Crystal; Space group; Case; Functional; Remark; Result
ordered InP0.8Sb0.2; Imm2; -3.6% (100) biaxial strain, out-of-plane dimension fixed; HISS+SOC; -; "calculated minimum direct band gap 1.551 eV; strain energy 39.06 meV/atom; ⟨σ∥⟩ (tension positive) -6.972 GPa"
Be2 Cd2 Se1 Te3; Fmm2; -; HISS; -; calculated minimum direct band gap 2.521 eV
AuCu5Ga2; I4/mmm; -; r2SCAN+SOC; -; formation enthalpy -0.1 eV/atom
Ag1 Ga2 Y3; P4/mmm; -; r2SCAN meta-GGA; -; atomic volume 23 Å3/atom
Li1 O6 Rb1 Ta2; Pmm2; constrained to the KLiTa2O6 lattice; DFT (PBEsol); -; "mean nearest-neighbour (NN) spacing 2.029 angstrom; average distance from the Rb site to its 12 nearest neighbors 2.841 angstrom"
Al1 As4 B1 Ga1 In1; I-4; -; rev-vdW-DF2; -; hole conductivity effective mass (directional harmonic mean) 0.103 m_0
Ag1 As4 Zr2; P-4m2; -; PET-OMat-S (machine-learned potential); -; bulk modulus B 91 GPa
w-BN; P63mc; +2.4% uniaxial strain along [1-100]; DFT (PBEsol); -; "strain energy 9.302 meV/atom; tension-positive uniaxial stress 20.97 GPa"
Si2 Ta1 Ti1; Amm2; -; SG4; -; calculated E_gap 0.0 eV
ordered Cd0.8Zn0.2S; I-4m2; -; PBEsol+U; -; atomic volume 23 Å3/atom
Hf1 O3 Sn1; R3m; -; r2SCAN meta-GGA; -; effective mass of electrons 0.39 m_0
Al5 As3 Bi3 In1; P3m1; -; DFT (PBEsol); -; "G_Hill 25.96 GPa; polycrystalline Young's modulus (Hill) 66.78 GPa; elastic stiffness constant C11 90.04 GPa; elastic stiffness constant C12 36.30 GPa; elastic stiffness constant C13 28.48 GPa; elastic stiffness constant C33 101.7 GPa"
Pd3 Zn1; Pm-3m; biaxially strained by -1.5% in the (001) plane; r2SCAN meta-GGA; -; "crystallographic density Dx 11.07 g/cm³; mean nearest-neighbour (NN) spacing 2.697 angstrom; minimum first-shell coordination distance d_min of Zn 2.697 angstrom; distance from zinc to the furthest atom in its first coordination sphere 2.752 angstrom; strain perpendicular to the (001) plane 2.475 %"
Ni2 Rh3; C2/m; -; HISS; -; N(E) within ~0.2 eV of EF 0.713 states/eV per atom
Ga1 In1 S1 Te1; Pm; -; vdW-DF3-opt1; -; calculated E_gap 0.6 eV
Ge1 Ir1 Ta1; F-43m; -; DFT (PBEsol); -; effective mass of electrons 0.26 m_0
Cu2 Mg1 Sc1; P6_3/mmc; -; optB88-vdW; doubtful: it includes the strain energy of another functional's geometry; formation enthalpy -0.2 eV/atom
Ba1 O3 Ta1; Pm-3m; -; HSEsol; -; atomic volume 13 Å3/atom
Nb1 Ni5; Cmmm; -; MACE-MPA-0 (machine-learned potential); -; atomic volume 12 Å3/atom
Al4 As5 B1; R3m; -; DFT (PBEsol); -; formation enthalpy -0.2 eV/atom
Hf1 Re1 Se2 Te2; P-6m2; -; optB88-vdW; -; N(E) within ~0.2 eV of EF 0.562 states/eV per atom
C2 Nb4 P1 Zn1; P-6m2; -; DFT (PBEsol); without LO-TO splitting; highest Γ-point phonon frequency 638 1/cm
silver gallium telluride (AgGaTe2); P3m1; -; rVV10; -; min. optical phonon freq. at Γ (imag. as negative) -31.82 1/cm
Ge1 Li2 Mg1 Te4; I-4; +2% (001) biaxial strain, out-of-plane dimension fixed; r2SCAN meta-GGA; -; "mean nearest-neighbour (NN) spacing 2.697 angstrom; minimum first-shell coordination distance d_min of Te 2.613 angstrom; distance from tellurium to the furthest atom in its first coordination sphere 2.917 angstrom"